Computed values

According to PET-MAD-S 1.6 (machine-learned potential), fluorite-type silica has an energy per atom referenced to the C2/c structure of 1333 meV/atom.
At the r2SCAN level, R-niobium pentoxide (remark: doubtful: it includes the strain energy of another functional's geometry) shows an energy per atom referenced to the C2/c structure of 5.08 meV/atom.
At the PBE level, VPO5 (space group C2/m) (remark: doubtful: it includes the strain energy of another functional's geometry) shows an energy per atom referenced to the C2/c structure of -61.58 meV/atom.
According to PBEsol, paraelectric lithium niobate (space group R-3c) has an energy per atom referenced to the C2/c structure of -15.16 meV/atom.
At the r2SCAN level, O4TiV (space group Imm2) (remark: doubtful: it includes the strain energy of another functional's geometry) shows an energy per atom referenced to the C2/c structure of 6.60 meV/atom.
At the WC level, antimony tetroxide (SbO2) (space group I41/amd) (remark: doubtful: it includes the strain energy of another functional's geometry) shows an energy per atom referenced to the C2/c structure of 230.6 meV/atom.
At the PBEsol level, Hf2N2O (space group P21/m) shows an energy per atom referenced to the C2/c structure of 14.98 meV/atom.
At the SevenNet-l3i5+D3(BJ) (machine-learned potential) level, alpha-quartz germanium dioxide (space group P3221) shows an energy per atom referenced to the C2/c structure of -44.67 meV/atom.
According to PBE+U, YMn2O4 (space group R-3m) (remark: doubtful: it includes the strain energy of another functional's geometry) has an energy per atom referenced to the C2/c structure of 47.20 meV/atom.
At the PBEsol level, ilmenite-type lithium tantalate (space group R-3) (remark: doubtful: it includes the strain energy of another functional's geometry) shows an energy per atom referenced to the C2/c structure of -10.24 meV/atom.
At the r2SCAN level, CaIrO3-type magnesium metagermanate (remark: doubtful: it includes the strain energy of another functional's geometry) shows an energy per atom referenced to the C2/c structure of 113.7 meV/atom.
At the PBEsol level, tantalum pentoxide (Ta2O5) (space group Pbam) shows an energy per atom referenced to the C2/c structure of 102.1 meV/atom.